Computed values

Compound, Space group, Case, Theory, Remark, Result
AgCoHf4, P4/mmm, -, DFT (PBEsol), -, DOS within ~0.2 eV of E_F 0.608 states/eV per atom; near-E_F spin polarization -11.58 %; maximum local spin moment 0.528 Bohr magnetons
Pt2ThB2C, I4/mmm, -, r2SCAN+SOC, -, DOS within ~0.2 eV of E_F 0.399 states/eV per atom
CsCl-type zirconium cobalt, -, "(110) facet, 13.3 Å film", MVS, not the ground state, DOS within ~0.2 eV of E_F 0.639 states/eV per atom; near-E_F spin polarization 34.16 %; maximum local spin moment 1.469 Bohr magnetons
CoFe4Zr5, P4/mmm, -, r2SCAN meta-GGA, -, DOS within ~0.2 eV of E_F 0.795 states/eV per atom; near-E_F spin polarization -23.34 %; maximum local spin moment 1.830 Bohr magnetons
NbHf4N5, I4/m, "(001) facet, 4.5 Å film", DFT (PBEsol), doubtful, DOS within ~0.2 eV of E_F 0.432 states/eV per atom
Cu5YLa4, P4/mmm, "(110) facet, 7.5 Å film", BLYP, -, DOS within ~0.2 eV of E_F 1.077 states/eV per atom
AuBi, -, "(10-10) film, about 12 Å thick", DFT-LDA, -, DOS within ~0.2 eV of E_F 0.394 states/eV per atom
Hf5Ru4Ni, P4/mmm, -, r2SCAN+rVV10, -, DOS within ~0.2 eV of E_F 0.559 states/eV per atom
InZnNiTi, F-43m, -, HSE06 hybrid DFT, -, DOS within ~0.2 eV of E_F 0.378 states/eV per atom; average Fermi velocity 5.682 10⁵ m/s
Pd8Te, -, "(110) surface slab, about 12 Å thick, with Cu for the outermost Pd", HSE06 hybrid DFT, -, DOS within ~0.2 eV of E_F 0.335 states/eV per atom
CuPd2Pt, Cmcm, "(001) facet, 3.8 Å film", HSE06 hybrid DFT, -, DOS within ~0.2 eV of E_F 0.641 states/eV per atom
AlRuZr, P-62m, "(10-10) facet, 14.7 Å film", HSE12s, -, DOS within ~0.2 eV of E_F 0.526 states/eV per atom
Bi2Ti, Fddd, "(010) facet, 10.1 Å film", DFT (PBEsol), -, DOS within ~0.2 eV of E_F 0.844 states/eV per atom
ZrCu3, P63/mmc, -, DFT (PBEsol), -, DOS within ~0.2 eV of E_F 0.730 states/eV per atom
NiCoIn2Sb2, -, "(11-20) surface slab, about 9 Å thick ({110} on the underlying cubic axes), with Au for the outermost Co", DFT (PBEsol), -, DOS within ~0.2 eV of E_F 0.362 states/eV per atom
Zn2Ca3Si4, C2/m, "(001) facet, 16.2 Å film", HSE06 hybrid DFT, -, DOS within ~0.2 eV of E_F 0.321 states/eV per atom
PtHfSe2Te2, Cm, -, r2SCAN+D3(BJ)-ATM, -, DOS within ~0.2 eV of E_F 0.136 states/eV per atom
SnNiRhLaAs, P4/nmm, "(100) facet, 6.4 Å film", HSEsol, -, DOS within ~0.2 eV of E_F 0.590 states/eV per atom
LaPdAuSn2, P21/m, "(010) surface, 9.2 Å film", r2SCAN+D3(BJ)-ATM, -, DOS within ~0.2 eV of E_F 0.533 states/eV per atom
In3Au4Pd2, C2/c, "(001) facet, 5.1 Å film", r2SCAN meta-GGA, doubtful, DOS within ~0.2 eV of E_F 0.491 states/eV per atom
In2Pd3As, Cmc21, "(100) facet, 11.6 Å film", BEEF-vdW, "doubtful: the cells may differ in a second way, such as a distortion that only some of them made, so their differences needn't come from the stated change", DOS within ~0.2 eV of E_F 0.551 states/eV per atom
SnAg4Se5, -, "(001) surface slab, about 8 Å thick, with Pb for the outermost Sn", DFT (PBEsol), -, DOS within ~0.2 eV of E_F 0.709 states/eV per atom
In2Ba4O, I41/amd, "(001) facet, 15.2 Å film", HISS, -, DOS within ~0.2 eV of E_F 0.895 states/eV per atom
Ag3Pt2, R-3m, "(10-11) facet, 4.8 Å film", optB88-vdW, -, DOS within ~0.2 eV of E_F 0.522 states/eV per atom